DFT results

ωB97M-V//r2SCAN+rVV10 run on Si₀.₅Ge₀.₅(100)(2×1) with one Cl per dimer atom, etch step (*Ge)(*GeCl)(*Si)SiCl + HCl(g) → (*Ge)(*Si)SiCl2 + *GeHCl (HCl breaking the Si-Ge dimer bond), 1.22 nm² cell (remark: r2SCAN+rVV10 missed its lab check on barriers; one random arrangement of the alloy) finished: intrinsic barrier from the adsorbed state = 1.85 eV, transition-state energy vs. reactants at infinite separation = 1.69 eV, reverse barrier = 1.91 eV, maximum energy climb along the reaction path, from any state to a later one = 1.85 eV
PBE0-D3(BJ)//ωB97X-D3(BJ) run on gaseous SCl2, name: sulfur dichloride (remark: this method's mean absolute error is over its lab check's limit) finished: EA_adiab = 2.11 eV
harmonic transition-state theory on r2SCAN+rVV10//rev-vdW-DF2 run on Al(CH₂CHCH₂)(C₂H₅)* dissociation into Al(CH₂CHCH₂)* and C₂H₅* on the Al/Rh-terminated RhAl(110) surface (remark: the same calculation in rev-vdW-DF2 missed its lab check on barriers; a bond is so stretched that an adsorbate may be little more than its pieces; the path may not begin at the reactant's pose) finished: base-10 logarithm of the forward reaction rate constant in s⁻¹ at 200 °C = 3.1, base-10 logarithm of the forward reaction rate constant in s⁻¹ at 300 °C = 5.0, base-10 logarithm of the forward reaction rate constant in s⁻¹ at 400 °C = 6.3
HISS run on N dangling bond (backed by two Si) with added H near the interface of SiO2 on Si3N4 (model 2), 0.9 Å into the amorphous Si3N4 from interface 2 (remark: one site in one model; shallow levels aren't counted; a lower structure may be missing) finished: charge state stable throughout the band gap of amorphous Si₃N₄ = 0.00 e
r²SCAN run on amorphous InGaZnO₄ with a low mass density of 4.75 g cm⁻³, 10 O atoms (those within 4 Å of the defect) at an O vacancy (charge +2; the missing O was bonded to 1 In and 2 Ga; nearest metals In at 2.0 Å, Ga at 2.7 Å, Ga at 3.0 Å, Ga at 3.2 Å and Ga at 3.7 Å) (remark: not checked against measurements; a learned potential made the glass; includes a lasting rearrangement of the glass; without the cell's charged background, about 0.2 eV higher per unit of positive charge) finished: site-averaged initial-state O 1s CLBE shift relative to the same sites without the defect = -0.05 eV
GGA-PBEsol run on antimony cluster (n = 4) on a bare TaN(100) substrate in the distorted cubic phase, unreacted with the surface (remark: the same calculation in r2SCAN+rVV10 missed its lab check; a soft, vacancy-free slab, unlike the real crystal) finished: energy of the heaped or upright form less the flat-lying form = 0.96 eV
r2SCAN+rVV10 run on MeSH adsorbed on bare Mo(110), coverage 0.89 per nm², intact (remark: at best metastable, as a reacted form is lower in r2SCAN+rVV10) finished: slab deformation energy = 0.11 eV, adsorbate distortion energy = 0.02 eV, adsorbate-slab interaction energy, excluding deformation energies = -1.93 eV, Ec^nl contribution to E_ads = -0.32 eV, ZPE change on adsorption = 0.05 eV, highest adsorbate harmonic frequency = 3146 cm^-1
RPBE//r2SCAN+rVV10 run on β-Si₃N₄(0001) with 6.0 × 10¹⁴ NH₂/cm² and 6.0 × 10¹⁴ NH/cm², etch step (*N)2(*NH)Hf(NH2) + HF(g) + H2O(g) → (*N)2(*NH)HfF + H2O(g) + NH3(g) (HF replacing NH2, with H2O as the proton's relay; Hf in place of the reacting Si atom; the site also has a dative bond to *NH), 1.50 nm² cell (remark: r2SCAN+rVV10 missed its lab check on barriers; a barrierless path may exist; a higher saddle may lie on the way; the saddle covers only a later part of the step; the saddle may be that of another motion) finished: energy barrier measured from the path's initial state = 0.18 eV, relative TS energy (separated reactants = 0) = -1.42 eV, effective barrier (largest energy rise from an earlier to a later state along the pathway, including desorption) = 0.28 eV